Simulation summary

formula & case & functional & remark & result \\
\hline
interstitial H impurity in the subsurface of Mo(321) (stepped) & most favorable subsurface site in the 2.15–4.3 Å depth range for the most weakly adsorbed atom at a coverage of 10.8 H atoms per nm² (6 per supercell), the rest left on the surface & rev-vdW-DF2 & - & lowest of the three vibrational frequencies of H (host atoms fixed) 1013 cm^-1; middle of the three vibrational frequencies of H (host atoms fixed) 1437 cm^-1; largest of the three hydrogen vibration frequencies in the rigid-lattice approximation 1496 cm^-1 \\
Si$_{30}$C$_{10}$O$_{55}$H$_{30}$ model of organosilicate glass (SiCOH) with a methyl-to-silicon ratio of 1:3 & reaction Si-CH3 + HCl → Si-Cl + CH4 of one molecule with one Si-CH3 bond, attack on Si bonded to 3 O and 1 C, cleaving one 1.84 Å bond to C that carries 3 H and 1 Si, at 110°, 111° and 112° to that bond, site chosen for low TS energy & PBE0-D3(BJ) on r2SCAN+rVV10 geometries & barely checked against measurements; the glass is a bond-switching model; probably about 0.2 eV too low, to judge by coupled cluster on molecules & transition state energy E$_{TS}$ (referenced to the free gas and pristine glass) 1.67 eV; activation energy relative to the molecule's lowest-energy state next to the bond 2.08 eV \\
CH$_{3}$O* → HCHO* + H* on Ir(111) & - & optB88-vdW//rev-vdW-DF2 & not checked against measurements & surface reaction energy ΔE, each adsorbate in its own cell -0.31 eV \\
hydrogen-covered 2×1 silicon (001) surface & band of the Si-H stretch of SiH bonded to Ge and two Si (one mode per cell) at the reacting site after the step H* + H* → H2(g) (with one atom from each of two neighbouring top atoms that aren't dimerised (SiH-H and GeH-H); each site atom also has an outer H), supercell cross-section 2.4 nm² & r2SCAN+rVV10 & the product may have lower forms & ω$_{harm}$ 2159 cm^-1; Morse estimate of the anharmonic vibrational wave number 2078 cm^-1; harmonic band position after H → D exchange 1553 cm^-1 \\